Computed values

Crystal & System & Theory & Remark & Result \\
\hline
a free-standing (111) film of 2 cation layers cut from polar orthorhombic (Pca21) Hf0.5Zr0.5O2 & polar axis c, Hf and Zr in alternate planes, with 1 × (F⁻ added on the positive face and O replaced by F on the negative face) per 45 Å² cell & HSE06 on r²SCAN+rVV10 geometries & not checked against measurements & surface energy (mean of both faces, relative to the crystal and free HF and H2O at 0 K) 0.7 J/m2; energy relative to the bulk monoclinic (P21/c) phase and free HF and H2O at 0 K 580.6 meV per cation; energy of the crystal that it was cut from relative to the bulk monoclinic (P21/c) phase 66.5 meV per cation; energy change from the bare film (per pair of charges put on the faces, taking up HF and giving off H2O, negative if favorable) -2.605 eV; vacuum level at the polarization's positive face minus that at its negative face 0.58 eV; change in ionisation energy from the bare film (from the bulk band edge, mean of both faces) 0.31 eV \\
polar o-phase (Pca21) HfO2 (110) film with 8 layers of metal ions and vacuum on both sides & polar along c, each face carrying 2 H2O per 36 Å² surface cell & one-shot HSE06 on r²SCAN+rVV10 orbitals and geometries & the same calculation in r2SCAN+rVV10 missed its lab check & surface energy (mean of both faces, relative to the crystal and free H2O at 0 K) 0.1 J/m2; energy change from the bare film (per H2O taken up, negative if favorable) -1.819 eV \\